DFT results

Within TPSS, AgAlSiO4 in I-4 (remark: doubtful: it includes the strain energy of another functional's geometry) is found to have a formation energy per atom of -2.33 eV per atom. IrSnS in P2₁/c was studied in BLYP (remark: doubtful: it includes the strain energy of another functional's geometry), where its formation energy per atom equals -0.28 eV per atom. Within r2SCAN, CoNi₇ in Fm-3m is found to have a formation energy per atom of 0.00 eV per atom. Within PBEsol, AlGa3P2N2 in I4/mmm is found to have a formation energy per atom of 0.14 eV per atom. Within HSE06, PbSiO₃ in Pm-3m is found to have a formation energy per atom of -1.79 eV per atom. When PbSiO3 (alamosite, P2/c) is measured, the formation enthalpy is -2.3749 eV/atom. Within r2SCAN, LaTiSi3 in P63/mmc is found to have a formation energy per atom of -0.72 eV per atom. Within MACE-MPA-0 (machine-learned potential), CdZnTe₂ in I-42d is found to have a formation energy per atom of -0.49 eV per atom. Mg₃Ni₂Cu in Cmmm was studied in HSE06, where its formation energy per atom equals -0.13 eV per atom. Within PET-MAD-S 1.6 (machine-learned potential), Y3Sc3RhSi2 in P-62m is found to have a formation energy per atom of -0.74 eV per atom. Ba₂InSi₃ in Cm was studied in BEEF-vdW (remark: doubtful: it includes the strain energy of another functional's geometry), where its formation energy per atom equals -0.27 eV per atom. Within PET-OMat-S (machine-learned potential), defect chalcopyrite CdGa₂Te₄ is found to have a formation energy per atom of -0.38 eV per atom. Within LDA, SnMo2CGe2 in I-4m2 is found to have a formation energy per atom of 0.45 eV per atom. hexagonal delafossite ScCuO₂ was studied in r²SCAN+D3(BJ)-ATM, where its formation energy per atom equals -2.61 eV per atom. Within r2SCAN, SrLiBi in P-6m2 is found to have a formation energy per atom of -0.90 eV per atom. Within optB88-vdW, Au4S4I3Br in P1 is found to have a formation energy per atom of -0.24 eV per atom. Within PET-OMat-S (machine-learned potential), Ti₅WCu₂ in I4/mmm is found to have a formation energy per atom of -0.04 eV per atom.